{"formula": "otherwise H-terminated Si(001)-2×1", "case": "band of the wag of GeH2 bonded to two Si (mixed with the twist of GeH2 bonded to two Si; one mode per cell) at the reacting site before the step Cl* + H* → HCl(g) (with one atom from each of two neighbouring top atoms that aren't dimerised (GeH-Cl and GeH-H); each site atom also has an outer H), cell area 2.4 nm²", "xc": "r2SCAN+rVV10", "remark": "not checked against measurements; this method's intensities are noisy on Si and Ge, and weak ones by twofold or more", "IR band intensity per simulation cell (electric field along the surface normal) [km/mol]": 0.0}
{"formula": "amorphous SiO2 surface with 4.1 OH groups per nm²", "case": "band of the antisymmetric C-H stretch of CH3 bonded to N (the lower in wavenumber of 2 such; one mode per cell) at the reacting site after the step O-H* + SiMe3(NMe2) → O-SiMe2(NMe2)* + CH4, cell area 1.5 nm²", "xc": "GGA-PBEsol", "remark": "not checked against measurements; one small patch, and a learned potential made the glass; the product may have lower forms", "IR band intensity per simulation cell (electric field along the surface normal) [km/mol]": 2.4}